First-principles data

Task: estimate the DFT-r2SCAN result for NaZrVO5 (C2/c).
Answer: V_zz(Na) -1.59 ×10²¹ V/m², EFG asymmetry parameter η at the Na site 0.75, magnitude of C_Q(Na) 3.99 MHz, Na NQR frequency ν_NQR (highest line) 2.18 MHz, V_zz(Zr) -19.7 ×10²¹ V/m² and EFG asymmetry parameter η at the Zr site 0.11

Q: What does DFT-r2SCAN give for tetragonal Cd3La4Li (I4/mmm, No. 139)?
A: The DOS at the Fermi level is 0.91 per eV per atom.

Task: estimate the DFT-r2SCAN result for orthorhombic lanthanum pentaphosphate.
Answer: energy above the convex hull 0.0 meV atom⁻¹, crystal binding energy relative to isolated atoms 5.58 eV per atom and D_calc 3.21 g/cm³

Q: What does DFT-r2SCAN give for Fe4Al11 (P-1)?
A: The modulus of elasticity in shear is 77.0 GPa, the E is 194 GPa, the Poisson ratio (ν) is 0.26, the D_calc is 4.25 g/cm³, the bulk modulus B is 135 GPa and the A^U is 0.28.

Task: estimate the DFT-r2SCAN result for orthorhombic Al5GaZn2 (Cmcm, No. 63).
Answer: lightness (L*) 91, CIE 1976 a* coordinate -2, CIELAB b* -4 and CIELAB chroma C* 4

Q: What does DFT-r2SCAN give for monoclinic In5KS8 (C2/m, No. 12)?
A: The m_h* (16° from c) is 0.69 m₀, the m_h* along b is 1.4 m₀ and the hole effective mass at 16° from the normal to the bc plane is 5.2 m₀.

Task: estimate the DFT-HSE06 result for tetragonal VLi2NaSe4 (I-42m, No. 121).
Answer: calculated electronic band gap 1.9 eV

Q: What does DFT-r2SCAN give for cubic FeHfSb (F-43m, No. 216)?
A: The density of states at the Fermi level with spin-orbit coupling is 0.39 per eV per atom.

Q: What does DFT-r2SCAN give for cubic PbTm3C (Pm-3m, No. 221)?
A: The bulk modulus B is 90 GPa.

Q: What does r2SCAN+rVV10 give for C8H9NO6 (Pc)?
A: The V_zz(N) is 2.03 ×10²¹ V/m², the EFG asymmetry parameter η at the N site is 0.92, the magnitude of C_Q(N) is 1.00 MHz and the N NQR frequency ν_NQR (highest line) is 0.982 MHz.

Task: estimate the DFT-HSE06 result for monoclinic Mn2SiF8 (C2/m, No. 12).
Answer: calculated electronic band gap 6.1 eV

Task: estimate the DFT-r2SCAN result for tetragonal CuMgLaSi2 (I-4m2, No. 119).
Answer: optical dielectric constant (real part, 633 nm) 7.3 and imaginary part of the dielectric function at 633 nm 18

Q: What does DFT-r2SCAN give for orthorhombic CuLaCaS3 (Pnma, No. 62)?
A: The m*_DOS (electrons) is 1.4 m₀, the electron effective density of states (Nc) at 300 K is 4.1e+19 cm⁻³, the energy distance from the lowest conduction band to the next is 0.03 eV, the effective hole mass is 3.9 m₀, the m*_DOS,h is 8.4 m₀ and the effective density of states at the valence band edge at 300 K is 6.1e+20 cm⁻³.

Task: estimate the DFT-r2SCAN result for orthorhombic Sn4CuPtLa2 (Amm2, No. 38).
Answer: optical dielectric constant (real part, 633 nm) -1.3 and imaginary part of the dielectric function at 633 nm 20

Q: What does DFT-r2SCAN give for Mg4Co7P6 (Im-3m)?
A: The stiffness matrix element C11 is 307 GPa, the stiffness matrix element C12 is 91.1 GPa and the stiffness matrix element C44 is 120 GPa.

Q: What does DFT-r2SCAN give for monoclinic ScTaO4 (scandium tantalate) (C2/c, No. 15)?
A: The V_zz(Sc) is -2.13 ×10²¹ V/m², the EFG asymmetry parameter η at the Sc site is 0.16, the magnitude of C_Q(Sc) is 11.3 MHz, the Sc NQR frequency ν_NQR (highest line) is 2.42 MHz, the V_zz(Ta) is -29.2 ×10²¹ V/m² and the EFG asymmetry parameter η at the Ta site is 0.33.

Q: What does r2SCAN+rVV10 give for C10H16N2O3S4 (C2/c)?
A: The m_h* along b is 15 m₀ and the effective mass of holes at an angle of 4° to [10−1] is 24 m₀.

Q: What does r2SCAN+rVV10 give for monoclinic Sn2TeSe3 (Pm, No. 6)?
A: The m*_DOS,h is 1.4 m₀, the effective density of states at the valence band edge at 300 K is 4e+19 cm⁻³ and the splitting of the top two valence bands is 0.37 eV.

Task: estimate the DFT-r2SCAN result for tetragonal SnGa3Cu4La2 (P-4m2, No. 115).
Answer: La 5d projected DOS at the Fermi level (states/eV per La atom) 0.90, La 4f projected DOS at the Fermi level (states/eV per La atom) 0.086, Cu 3d projected DOS at the Fermi level (states/eV per Cu atom) 0.13, Ga 4s projected DOS at the Fermi level (states/eV per Ga atom) 0.040, Ga 4p projected DOS at the Fermi level (states/eV per Ga atom) 0.53 and Sn 5s projected DOS at the Fermi level (states/eV per Sn atom) 0.033

Q: What does DFT-r2SCAN give for orthorhombic Sn4Au4Sr3 (Immm, No. 71)?
A: The mean atomic volume is 27 Å3/atom.

Q: What does DFT-r2SCAN give for Gd2Ge2O7 (P1)?
A: The number of 5d electrons per gadolinium atom in filled states is 1.1, the centroid of the occupied Gd 5d PDOS (E_VBM = 0) is -2.62 eV, the number of 4f electrons per gadolinium atom in filled states is 7.1, the centroid of the occupied Gd 4f PDOS (E_VBM = 0) is -2.32 eV, the number of 4s electrons per germanium atom in filled states is 0.6 and the centroid of the occupied Ge 4s PDOS (E_VBM = 0) is -6.73 eV.

Task: estimate the DFT-r2SCAN result for ScTi3Fe8 (R3m).
Answer: magnetization 0.96 T and Fermi-level spin polarization -14 %

Q: What does DFT-HSE06 give for tetragonal Ni2ThSi2 (I4/mmm, No. 139)?
A: The calculated electronic band gap is 0.0 eV.

Q: What does DFT-r2SCAN give for Pt4Ag7 (Cm)?
A: The calculated band gap with SOC is 0.00 eV.

Task: estimate the r2SCAN+rVV10 result for rhombohedral YPm3Tl4S8 (R-3m, No. 166).
Answer: Y–S nearest-neighbor distance 2.77 Å, Pm–S nearest-neighbor distance 2.81 Å and Tl–S nearest-neighbor distance 3.21 Å

Q: What does DFT-r2SCAN give for orthorhombic Bi3NaO4Cl2 (Amm2, No. 38)?
A: The m*_DOS (electrons) is 1.3 m₀, the electron effective density of states (Nc) at 300 K is 3.9e+19 cm⁻³, the energy distance from the lowest conduction band to the next is 0.87 eV, the effective hole mass is 2.5 m₀, the m*_DOS,h is 4.7 m₀ and the effective density of states at the valence band edge at 300 K is 2.6e+20 cm⁻³.

Task: estimate the DFT-r2SCAN result for trigonal SnScKF6 (P3, No. 143).
Answer: conduction-band effective mass parallel to the ab plane 1.2 m₀ and effective electron mass in the c direction 2.0 m₀

Q: What does r2SCAN+U give for monoclinic PuCoBaO5 (C2/c, No. 15)?
A: The opposite-spin valence band edge below the VBM is 0.10 eV and the onset of opposite-spin states above the bottom of the conduction band is 0.86 eV.

Q: What does DFT-r2SCAN give for ZrTi2Ni2Pd2As4 (Pm)?
A: The formation energy from the elements is -0.8 eV per atom.

Task: estimate the r2SCAN+rVV10 shifted to the HSE06 gap result for monoclinic Pb3Po2I2 (C2/m, No. 12).
Answer: calculated onset–gap separation (E_onset − E_gap) 0.13 eV and E_onset (direct absorption, α = 10/μm) 1.85 eV

Q: What does DFT-r2SCAN give for orthorhombic Al2InPt2PdZr3 (Amm2, No. 38)?
A: The bulk modulus B is 154 GPa.

Task: estimate the r2SCAN+rVV10 shifted to the HSE06 gap result for tetragonal SrCs2H2F2 (I4/mmm, No. 139).
Answer: E_onset (direct absorption, α = 1/μm) 4.81 eV, calculated onset–gap separation (E_onset − E_gap) 0.16 eV, E_onset (direct absorption, α = 10/μm) 5.53 eV, direct absorption coefficient at 589 nm 0.00 per μm and ideal solar cell efficiency for a 0.5 μm thick absorber with direct absorption only 0.0 %